DFT (r2SCAN) gives Pd on N's site in TaN [P-62m] a q_Bader(Pd) of -1.16 e, a Pd site moment, m(Pd) of 0 μ_B, a relaxation volume of 14.8 Å³, a minimum Pd-Ta distance of 2.26 angstrom and a minimum Pd-N distance of 2.79 angstrom.

DFT (r2SCAN) predicts that interstitial Pd (Pd_{i}) diffusion in IrO2 [No. 136] has a Bader charge of Pd in the lowest-energy configuration of 0.73 e, a magnetic moment of Pd in the lowest-energy state of 0 μ_B, a ground-state relaxation volume of 12.7 Å³, a shortest Pd-O distance in the lowest-energy state of 1.95 angstrom and a shortest Pd-Ir distance in the lowest-energy state of 2.43 angstrom.

DFT (r2SCAN) predicts that Pd migration by the vacancy mechanism in ScAl [Pm-3m] (on Sc's site, paired with a vacancy of Sc) has a net Bader charge of the Pd atom in the transition state of -2.06 e, a μ(Pd) at the transition state of 0 μ_B, a transition-state relaxation volume of -9.7 Å³, a shortest Pd-Sc interatomic distance at the saddle point of 2.60 angstrom and a shortest Pd-Al interatomic distance at the saddle point of 2.74 angstrom.